First-principles data

AlAuTa2 (P4mm); DFT-HSE06 (remark: doubtful: it includes the strain energy of another functional's geometry); formation energy from the elements -0.20 eV atom⁻¹
ordered PtSn0.25Ge0.75Se (P1); DFT (LDA) (remark: doubtful: it includes the strain energy of another functional's geometry); formation energy from the elements -0.54 eV atom⁻¹
TaZrHfS6 (Cm), 2D form, 1 ML; r²SCAN+D3(BJ); formation energy from the elements -1.55 eV atom⁻¹
TiTe2 (P6_3mc), 2D form, 1 ML; MACE-MPA-0 (machine-learned potential) (remark: doubtful: it includes the strain energy of another functional's geometry); formation energy from the elements -0.71 eV atom⁻¹
Zn3Pt3Pd5 (Cm); PET-OMAD-S (machine-learned potential); formation energy from the elements -0.33 eV atom⁻¹
PdLaMg2 (Cmcm); DFT-HSE06 (remark: doubtful: it includes the strain energy of another functional's geometry); formation energy from the elements -0.63 eV atom⁻¹
Hg2Ag2Au3Mg2 (Cm); r²SCAN-L (remark: doubtful: it includes the strain energy of another functional's geometry); formation energy from the elements -0.16 eV atom⁻¹
In7Mg2 (P-31m); DFT-PBEsol; formation energy from the elements -0.05 eV atom⁻¹
Sc2Sr2O5 (C2/m); SevenNet-0 (machine-learned potential); formation energy from the elements -3.19 eV atom⁻¹
PdRbCsH4 (I-4m2); AM05; formation energy from the elements -0.26 eV atom⁻¹
ordered MgHf1.5Ti0.5O5 (Cm); r²SCAN-L (remark: doubtful: it includes the strain energy of another functional's geometry); formation energy from the elements -3.43 eV atom⁻¹
Au2PdTi (Pmmn); DFT-HSE06 (remark: doubtful: it includes the strain energy of another functional's geometry); formation energy from the elements -0.49 eV atom⁻¹
WTa5As6 (Amm2); DFT-HSE06 (remark: doubtful: it includes the strain energy of another functional's geometry); formation energy from the elements -0.50 eV atom⁻¹
Zn2MgSe3 (I-4m2); DFT-HSE06; formation energy from the elements -1.04 eV atom⁻¹
CuC3NH4I (P-1); DFT (LDA) (remark: doubtful: it includes the strain energy of another functional's geometry); formation energy from the elements -0.21 eV atom⁻¹
Sn6CuAg5 (R-3); r²SCAN-L (remark: doubtful: it includes the strain energy of another functional's geometry); formation energy from the elements 0.10 eV atom⁻¹
Hf2Zr6ON (Fm-3m); DFT-HSE06; formation energy from the elements -0.96 eV atom⁻¹
TiMgN2 (R-3m); DFT-PBEsol; formation energy from the elements -1.46 eV atom⁻¹
Sn4TiS9Se (Cm); r²SCAN+rVV10; formation energy from the elements -0.74 eV atom⁻¹
Pt4RhTa5 (P4/mmm); DFT-r2SCAN; formation energy from the elements -0.65 eV atom⁻¹
Ni4Zr3Si2Ge2 (Cm); DFT-PBEsol; formation energy from the elements -0.89 eV atom⁻¹
PtCu2 (I41/amd); DFT-PBEsol; formation energy from the elements -0.13 eV atom⁻¹
β-Y2Si2O7 (C2/m); BEEF-vdW; formation energy from the elements -3.32 eV atom⁻¹
InScY2Na4Se8 (C2/m); PET-OMat-S (machine-learned potential); formation energy from the elements -1.44 eV atom⁻¹